intermetallic Sc2RuAl3(10-10) surface in P63/mmc, thickness t = 9.1 Å
functional: HSE06
remark: doubtful: it includes the strain energy of another functional's geometry
surface energy: 1.51 J/m²

intermetallic MgSc2Au in P4/mmm, Ag_Mg center, 12.5% Ag doping
functional: r²SCAN
density of states within about 0.4 eV of the Fermi level: 0.609 states/eV per atom

Mg3RhCu2 in P-3m1, (10-10) surface, 11.4 Å film
functional: r²SCAN
remark: doubtful
density of states within about 0.2 eV of the Fermi level: 0.358 states/eV per atom

barium calcium antimonide (BaCaSb) in P4/nmm, (100) facet, thickness t = 12.3 Å
functional: optB86b-vdW
remark: doubtful: it includes the strain energy of another functional's geometry
surface energy: 0.57 J/m²

hafnium platinum sulfide (Hf3PtS8) in P2/m, nanosheet, 2-layer slab
functional: r2SCAN+D3(BJ)
hole mass (harmonic mean over directions): 0.500 m_e

MnTa2F12, neutral F vacancy (site 6 of 6) in a sheet, 30-atom cell
functional: PBEsol
ionization potential: 5.25 eV

Ti2GaGe3, (010) film, about 11 Å thick (on the ordered crystal's own axes)
functional: SCAN+rVV10
work function: 4.65 eV

Fe5Co4 in I4/mmm
functional: MACE-MPA-0 (machine-learned potential)
formation energy: -0.02 eV per atom

ordered InSe0.5S0.5, nanosheet
functional: HISS
calculated widest gap near the Fermi level: 2.801 eV
calculated gap between filled and empty levels: 2.801 eV

titanium aluminum antimonide (Ti5AlSb2) in I4/mcm, (101) facet, thickness t = 4.6 Å
functional: r²SCAN
surface energy: 1.58 J/m²

infinite-layer SrCuO2 in P4/mmm, Al substituting for Cu, 8.33% Al
functional: HISS
remark: doubtful: the cell isn't fully relaxed
density of states within about 0.4 eV of the Fermi level: 0.124 states/eV per atom

potassium tin selenide (K2SnSe3) in P-1, V_K (q = 0) center (6-fold site), vs. pure elements, 36 atoms/cell
functional: SevenNet-0 (machine-learned potential)
formation energy: 2.59 eV